DFT results

| Compound | Space group | Case | experiment | Theory | Remark | Result |
|---|---|---|---|---|---|---|
| alpha-quartz GeO2 | #154 | - | band gap 6.6 eV (hexagonal, quartz type) | r2SCAN | - | computed largest energy gap near the Fermi level 3.866 eV; computed gap between the highest occupied and lowest unoccupied levels 3.866 eV |
| ordered AlSe0.75S0.25 | #156 | substitutional Sn on the Al site (site 4 of 4), 6.25% Sn | - | HSEsol | - | computed largest energy gap near the Fermi level 1.450 eV; computed gap between the highest occupied and lowest unoccupied levels 0.000 eV |
| Al2GeO7Si | #8 | - | - | PBEsol | - | computed largest energy gap near the Fermi level 3.670 eV; computed gap between the highest occupied and lowest unoccupied levels 3.670 eV |
| BiSe2Tl | #166 | neutral Bi antisite on the Tl site, under +1.2% of biaxial strain in the (0001) plane (on the ordered crystal's own axes), 28-atom cell | - | HSE06 | doubtful: the step to a band edge, which was taken from another method's bands, may not hold here | computed largest energy gap near the Fermi level 0.313 eV; computed gap between the highest occupied and lowest unoccupied levels 0.000 eV |
| AlNbO4 | #60 | neutral interstitial O, 48-atom cell | - | HSE06 | - | computed largest energy gap near the Fermi level 4.129 eV; computed gap between the highest occupied and lowest unoccupied levels 4.129 eV |
| chalcopyrite LiInSe2 | I-42d | neutral Se vacancy, 32-atom cell | undoped LiInSe2 (Pna21): band gap 2.86 eV | HSE06@PBE | - | computed largest energy gap near the Fermi level 2.439 eV; computed gap between the highest occupied and lowest unoccupied levels 2.439 eV |
| AlInN3Sc | #156 | neutral Al vacancy, 24-atom cell | - | HSEsol | doubtful: the moment doesn't fit the electron count, so bands are partly filled on this k-mesh | computed largest energy gap near the Fermi level 1.560 eV; computed gap between the highest occupied and lowest unoccupied levels 0.000 eV; net μ_spin per cell 2.249 μ_B; maximum local spin moment 0.429 μ_B |
| In2Al5AsSb6 | P1 | Ga substituting for Al (site 4 of 5), 1 in 10 | - | r2SCANh | - | computed largest energy gap near the Fermi level 1.427 eV; computed gap between the highest occupied and lowest unoccupied levels 1.427 eV |